{"compound": "WZ indium monophosphide", "system": "(10-10) surface, slab thickness = 14.4 Å", "method": "GGA-PBEsol", "average nearest-neighbor distance [Å]": 2.515, "geometric slab thickness excluding atomic radii [Å]": 12.51, "min. internuclear distance [Å]": 2.445}
{"compound": "CdNa2Se4Sn", "space_group": "C2/m", "system": "(010) surface, slab thickness = 8.0 Å", "method": "GGA-PBEsol", "average nearest-neighbor distance [Å]": 2.660, "geometric slab thickness excluding atomic radii [Å]": 6.976, "min. internuclear distance [Å]": 2.535}
{"compound": "IrNbSi", "space_group": "Pnma", "system": "(100) surface, slab thickness = 12.8 Å", "method": "GGA-PBEsol", "average nearest-neighbor distance [Å]": 2.471, "geometric slab thickness excluding atomic radii [Å]": 12.46, "min. internuclear distance [Å]": 2.357}
{"compound": "CaCu2Sn2Zr", "space_group": "R3m", "system": "(11-20) surface, slab thickness = 4.5 Å", "method": "GGA-PBE", "average nearest-neighbor distance [Å]": 2.639, "geometric slab thickness excluding atomic radii [Å]": 2.835, "min. internuclear distance [Å]": 2.527}
{"compound": "FeTi", "space_group": "Pm-3m", "system": "(110) surface, slab thickness = 8.2 Å", "method": "GGA-PBEsol", "remark": "doubtful", "average nearest-neighbor distance [Å]": 2.454, "geometric slab thickness excluding atomic radii [Å]": 6.208, "min. internuclear distance [Å]": 2.383}
{"compound": "rock-salt HfN", "space_group": "Fm-3m", "system": "(001) surface, 8.9 Å film", "method": "LDA", "average nearest-neighbor distance [Å]": 2.161, "geometric slab thickness excluding atomic radii [Å]": 6.764, "min. internuclear distance [Å]": 2.087}
{"compound": "molybdic anhydride-II", "system": "2D form, 2L", "method": "rev-vdW-DF2", "average nearest-neighbor distance [Å]": 1.769, "thickness excluding van der Waals radii [Å]": 13.49, "mean interlayer d-spacing [Å]": 7.183}
{"compound": "As3I3Te2W4", "space_group": "Pm", "system": "2D form, 2L", "method": "PBE+D3(BJ)", "average nearest-neighbor distance [Å]": 2.635, "thickness excluding van der Waals radii [Å]": 23.65, "mean interlayer d-spacing [Å]": 13.30}
{"compound": "bcc elemental iron", "system": "(111) surface, slab thickness = 8.9 Å", "method": "GGA-PBEsol", "average nearest-neighbor distance [Å]": 2.342, "geometric slab thickness excluding atomic radii [Å]": 7.812}
{"compound": "hexagonal GaInO3", "system": "(10-10) surface, slab thickness = 8.6 Å", "method": "GGA-PBEsol", "average nearest-neighbor distance [Å]": 1.965, "geometric slab thickness excluding atomic radii [Å]": 7.837, "min. internuclear distance [Å]": 1.826}
{"compound": "rock-salt lead monoselenide", "system": "(001) surface, slab thickness = 15.3 Å", "method": "GGA-PBEsol", "average nearest-neighbor distance [Å]": 2.933, "geometric slab thickness excluding atomic radii [Å]": 12.08, "min. internuclear distance [Å]": 2.884}
{"compound": "CuZn", "space_group": "R-3m", "system": "(10-10) surface, 6.0 Å film", "method": "GGA-PBEsol", "average nearest-neighbor distance [Å]": 2.491, "geometric slab thickness excluding atomic radii [Å]": 5.058, "min. internuclear distance [Å]": 2.464}
{"compound": "LaY", "space_group": "P-6m2", "system": "(11-20) surface, slab thickness = 10.7 Å", "method": "LDA", "average nearest-neighbor distance [Å]": 3.404, "geometric slab thickness excluding atomic radii [Å]": 8.975, "min. internuclear distance [Å]": 3.393}
{"compound": "pyrite palladium diselenide", "system": "(010) surface, slab thickness = 9.5 Å", "method": "GGA-PBEsol", "average nearest-neighbor distance [Å]": 2.450, "geometric slab thickness excluding atomic radii [Å]": 7.706, "min. internuclear distance [Å]": 2.387}
{"compound": "O4TiV", "space_group": "Pmn21", "system": "(010) surface, slab thickness = 7.4 Å", "method": "GGA-PBE", "average nearest-neighbor distance [Å]": 1.824, "geometric slab thickness excluding atomic radii [Å]": 5.907, "min. internuclear distance [Å]": 1.699}
{"compound": "Bi2O2Se", "space_group": "I4/mmm", "system": "(101) surface, 11.1 Å film", "method": "GGA-PBEsol", "average nearest-neighbor distance [Å]": 2.354, "geometric slab thickness excluding atomic radii [Å]": 9.615, "min. internuclear distance [Å]": 2.158}
{"compound": "ordered In0.5Ga0.5N", "space_group": "Pmn21", "system": "(100) surface, slab thickness = 10.0 Å", "method": "GGA-PBEsol", "average nearest-neighbor distance [Å]": 1.957, "geometric slab thickness excluding atomic radii [Å]": 8.748, "min. internuclear distance [Å]": 1.836}
{"compound": "InSb3Se2Te4", "space_group": "Pm", "system": "2D form, layer number N = 1", "method": "PBE+D3(BJ)", "average nearest-neighbor distance [Å]": 2.912, "thickness excluding van der Waals radii [Å]": 7.240, "lattice parameter a [Å]": 4.159, "cell length b [Å]": 7.162}
{"compound": "Al3Co", "space_group": "R-3m", "system": "(11-20) surface, slab thickness = 5.6 Å", "method": "GGA-PBEsol", "average nearest-neighbor distance [Å]": 2.454, "geometric slab thickness excluding atomic radii [Å]": 4.397, "min. internuclear distance [Å]": 2.319}
{"compound": "PbSe3Sn2", "space_group": "P-3m1", "system": "(11-20) surface, slab thickness = 8.5 Å", "method": "GGA-PBEsol", "average nearest-neighbor distance [Å]": 2.775, "geometric slab thickness excluding atomic radii [Å]": 6.405, "min. internuclear distance [Å]": 2.750}
{"compound": "ordered Cd0.25Zn0.75S", "space_group": "P3m1", "system": "(11-20) surface, slab thickness = 7.8 Å", "method": "GGA-PBE", "average nearest-neighbor distance [Å]": 2.323, "geometric slab thickness excluding atomic radii [Å]": 6.736, "min. internuclear distance [Å]": 2.264}
{"compound": "Si2CGe", "space_group": "Pmc21", "system": "(110) surface, 9.0 Å film", "method": "GGA-PBE", "average nearest-neighbor distance [Å]": 1.990, "geometric slab thickness excluding atomic radii [Å]": 7.616, "min. internuclear distance [Å]": 1.789}
{"compound": "fluorite strontium difluoride", "system": "(110) surface, slab thickness = 10.0 Å", "method": "LDA", "average nearest-neighbor distance [Å]": 2.405, "geometric slab thickness excluding atomic radii [Å]": 7.989, "min. internuclear distance [Å]": 2.362}
{"compound": "Co2Si2Zr", "space_group": "I4/mmm", "system": "(100) surface, slab thickness = 7.4 Å", "method": "GGA-PBEsol", "average nearest-neighbor distance [Å]": 2.322, "geometric slab thickness excluding atomic radii [Å]": 5.848, "min. internuclear distance [Å]": 2.188}